compound & symmetry & system & observed & method & result \\
\hline
L10 AlMn & - & uniaxially strained by -0.5% along [100] & unstrained AlMn (τ, P4/mmm): ordered moment = 1.94 μB (for Mn) & HSE06 hybrid DFT & density of electronic states g(E) within roughly 0.2 eV on either side of the Fermi level 0.335 states/eV per atom; spin polarisation in the vicinity of the Fermi level -43.69 %; largest local magnetic moment (spin contribution) 3.924 μ_B \\
Al5TiY4 & P4/mmm & - & - & r2SCAN meta-GGA & density of electronic states g(E) within roughly 0.2 eV on either side of the Fermi level 0.344 states/eV per atom; spin polarisation in the vicinity of the Fermi level -9.49 %; largest local magnetic moment (spin contribution) 0.970 μ_B \\
GeTiV & I4/mmm & - & - & WC & density of electronic states g(E) within roughly 0.2 eV on either side of the Fermi level 0.584 states/eV per atom \\
RuW3 & Pm-3n & - & - & r2SCAN meta-GGA & density of electronic states g(E) within roughly 0.2 eV on either side of the Fermi level 0.992 states/eV per atom \\